Calculated properties

We ran DFT-r2SCAN on La3Al5O12 garnet (evaluated at temperature T = 600 K) and found that its wavenumber below which modes carry 50% of the heat in a polycrystal with 100 nm grains is 58 1/cm and its wavenumber below which modes carry 90% of the heat in a polycrystal with 100 nm grains is 294 1/cm.

When BaMnAsO6 in P312 (evaluated at temperature T = 300 K) is calculated with r²SCAN+U, the wavenumber below which modes carry 50% of the heat in a polycrystal with 100 nm grains is 68 1/cm and the wavenumber below which modes carry 90% of the heat in a polycrystal with 100 nm grains is 189 1/cm.

When YBiTe3 in P21/m (at 600 K) is calculated with r²SCAN+rVV10, the wavenumber below which modes carry 50% of the heat in a polycrystal with 100 nm grains is 26 1/cm and the wavenumber below which modes carry 90% of the heat in a polycrystal with 100 nm grains is 90 1/cm.

We ran DFT-r2SCAN on Y3Mg2VS8 in R-3m (evaluated at temperature T = 300 K) and found that its wavenumber below which modes carry 50% of the heat in a polycrystal with 100 nm grains is 58 1/cm and its wavenumber below which modes carry 90% of the heat in a polycrystal with 100 nm grains is 150 1/cm.

When SrZnMnF6 in P312 (at 300 K) is calculated with r²SCAN+U, the wavenumber below which modes carry 50% of the heat in a polycrystal with 100 nm grains is 56 1/cm and the wavenumber below which modes carry 90% of the heat in a polycrystal with 100 nm grains is 176 1/cm.

When MoN2 in P-6m2 (evaluated at temperature T = 600 K) is calculated with DFT-r2SCAN, the wavenumber below which modes carry 50% of the heat in a polycrystal with 100 nm grains is 210 1/cm and the wavenumber below which modes carry 90% of the heat in a polycrystal with 100 nm grains is 313 1/cm.

When BaMg2P2 in P-3m1 (at 600 K) is calculated with r²SCAN+rVV10, the wavenumber below which modes carry 50% of the heat in a polycrystal with 100 nm grains is 77 1/cm and the wavenumber below which modes carry 90% of the heat in a polycrystal with 100 nm grains is 211 1/cm.

When Ag2P2O7 in C2/c (evaluated at temperature T = 300 K) is calculated with DFT-r2SCAN, the wavenumber below which modes carry 50% of the heat in a polycrystal with 100 nm grains is 56 1/cm and the wavenumber below which modes carry 90% of the heat in a polycrystal with 100 nm grains is 207 1/cm.